DFT results

Calculations on Pd2Cu3Ag2 (Cm) with DFT-r2SCAN yield a mean density of states in a window of roughly ±0.4 eV centred on EF of 0.281 states/eV per atom and a mixing enthalpy with respect to C2/m Pd2Ag5 and C2/m Pd2Cu5 of 62.72 meV atom⁻¹.
Calculations on a neutral Al interstitial in Sc12ZrAl3 (P4/mmm) (32-atom cell) with rMS-RPBEl yield a mean density of states in a window of roughly ±0.4 eV centred on EF of 1.166 states/eV per atom.
With r2SCAN+SOC, we obtain for substitutional silver on the copper site (AgCu) (next to 10 Cu and 2 Rh) in RhCu8 (I4/mmm) (sublattice concentration 1/24) a mean density of states in a window of roughly ±0.4 eV centred on EF of 0.444 states/eV per atom.
With DFT-r2SCAN, we obtain for a neutral native plutonium interstitial (Pu_i) in PuO (R-3m) (28-atom supercell) (remark: doubtful) a mean density of states in a window of roughly ±0.4 eV centred on EF of 0.966 states/eV per atom and a degree of spin polarisation around EF of -4.98 %.
Calculations on a neutral Y vacancy (next to 1 Bi, 7 Mg and 6 Y) in Mg5Y6Bi (Immm) (24-atom cell) with DFT-r2SCAN yield a mean density of states in a window of roughly ±0.4 eV centred on EF of 0.836 states/eV per atom.
Calculations on substitutional arsenic on the antimony site (AsSb) in Zr6PtSb2 (P31m) (sublattice concentration 1/12) with DFT-r2SCAN yield a mean density of states in a window of roughly ±0.4 eV centred on EF of 0.661 states/eV per atom.
Calculations on V4CP2N (P-3m1) with DFT-HSE06 yield a mean density of states in a window of roughly ±0.4 eV centred on EF of 0.413 states/eV per atom.
Calculations on a neutral selenium-site vacancy (VSe) (5-fold site) in Hf3BSe3 (P21/m) (28-atom supercell) with DFT-HSE06 yield a mean density of states in a window of roughly ±0.4 eV centred on EF of 0.246 states/eV per atom.
Calculations on a neutral O interstitial in Ba2Rh (P42/mnm) (24-atom cell) with DFT-HSE06 yield a mean density of states in a window of roughly ±0.4 eV centred on EF of 0.598 states/eV per atom.
Calculations on a neutral titanium-site vacancy (VTi) in TiBr2I (Ama2) (32-atom supercell) with r2SCAN+D3(BJ) yield a mean density of states in a window of roughly ±0.4 eV centred on EF of 0.373 states/eV per atom, a degree of spin polarisation around EF of 14.96 % and a largest local magnetic moment (spin contribution) of 0.473 Bohr magnetons.
With DFT-r2SCAN, we obtain for I substituting for Te (next to 3 Ge and 3 Te) in GeSb2Te4 (R-3m) (under +1.5% of biaxial strain in the (0001) plane (on the ordered crystal's own axes), 6.25% I) a mean density of states in a window of roughly ±0.4 eV centred on EF of 0.399 states/eV per atom.
With DFT-r2SCAN, we obtain for Ti3Fe2Al (P4/mmm) a mean density of states in a window of roughly ±0.4 eV centred on EF of 0.716 states/eV per atom.
Calculations on a neutral tellurium antisite on the antimony site (TeSb) in Ag2SnSbTe4 (P2/m) (32-atom supercell) with DFT-r2SCAN yield a mean density of states in a window of roughly ±0.4 eV centred on EF of 0.296 states/eV per atom.
Calculations on PdPtSi4 (Fdd2) with AM05 (remark: doubtful: the k-mesh, or the interpolation on it, may be too coarse) yield a mean density of states in a window of roughly ±0.4 eV centred on EF of 0.340 states/eV per atom.
With HSE12s, we obtain for a neutral copper-site vacancy (VCu) in TaNb4Cu4Si4 (I4/m) (26-atom supercell) a mean density of states in a window of roughly ±0.4 eV centred on EF of 0.277 states/eV per atom.
Calculations on bcc Au with r2SCAN+SOC yield a mean density of states in a window of roughly ±0.4 eV centred on EF of 0.273 states/eV per atom.
Calculations on Ca3Ag2Al9 (C2/m) with DFT-r2SCAN yield a mean density of states in a window of roughly ±0.4 eV centred on EF of 0.238 states/eV per atom.
With DFT-r2SCAN, we obtain for substitutional iron on the platinum site (FePt) in WPt2 (Immm) (sublattice concentration 1/18) a mean density of states in a window of roughly ±0.4 eV centred on EF of 0.511 states/eV per atom, a degree of spin polarisation around EF of -6.70 %, a total magnetic moment per cell of 1.88 Bohr magnetons and a largest local magnetic moment (spin contribution) of 2.619 Bohr magnetons.
With HISS, we obtain for NbWGeSi3 (P4mm) a mean density of states in a window of roughly ±0.4 eV centred on EF of 0.185 states/eV per atom.
With r2SCAN+SOC, we obtain for HfZr4CN4 (I4mm) (remark: doubtful) a mean density of states in a window of roughly ±0.4 eV centred on EF of 0.273 states/eV per atom.
Calculations on a neutral P-on-Sb antisite in La4SbP2Se (P2/m) (32-atom cell) with DFT-r2SCAN yield a mean density of states in a window of roughly ±0.4 eV centred on EF of 0.302 states/eV per atom.
Calculations on substitutional germanium on the carbon site (GeC) (site 1 of 2) in Si6C (R3m) (sublattice concentration 1/8) with DFT-r2SCAN yield a mean density of states in a window of roughly ±0.4 eV centred on EF of 0.063 states/eV per atom.
With DFT-PBEsol, we obtain for LaFeSn3 (I4mm) a mean density of states in a window of roughly ±0.4 eV centred on EF of 0.597 states/eV per atom.
With r2SCAN+SOC, we obtain for LaRhZn11 (P-1) a mean density of states in a window of roughly ±0.4 eV centred on EF of 0.346 states/eV per atom.